Simulation summary

[HSE] Cs₂FeH₈ (space group #121): calculated minimum direct band gap = 4.38 eV
[BEEF-vdW against the same mixture relaxed again] TiCu₃Si₃ (space group #38), compare: mixture: reaction energy for formation from competing phases with the BEEF-vdW functional = 42 meV atom⁻¹
[r2SCAN+rVV10] YNi4PSe4 (space group C2/m): mass per unit volume = 6.12 g/cc, energy above the convex hull of competing phases = 75 meV atom⁻¹, cohesive energy per atom = 4.63 eV/atom, D(EF) = 0.47 per eV per atom
[r²SCAN] Ni₁₈AlO₃₈ (space group #147): B0 = 67 GPa
[r2SCAN+rVV10] TaBF₈ (space group #4): formation energy per atom = -3.30 eV/atom
[r2SCAN+rVV10] alpha-NaFeO2-type SrHfN₂: mass per unit volume = 8.63 g/cc, cohesive energy per atom = 6.23 eV/atom
[r2SCAN+U] InWO₄ (space group #65): cell volume per atom = 12.1 A^3/atom
[r²SCAN] ZrGe₃ (space group #51): cell volume per atom = 19.3 A^3/atom
[r2SCAN+U] ordered LaIn₀.₅Ga₀.₅O₃ (space group #11), no spin: calculated VBM–CBM gap = 3.79 eV
[r2SCAN+rVV10] Cs₄TlCl₆ (space group #128): maximum local moment m_max = 0.22 μ_B, saturation magnetization = 0.00 T, energy by which FM order is favored over the best competing order = -6 meV per magnetic atom
[r2SCAN+U] Ba2BiCoO5 (space group P21/c): net magnetic moment μ = 0.00 Bohr magnetons per atom
[HSE] HoCu2O4 (space group C2/c) (remark: 4f moments left out): maximum local moment m_max = 0.71 μ_B, saturation magnetization = 0.00 T, energy by which FM order is favored over the best competing order = -2 meV per magnetic atom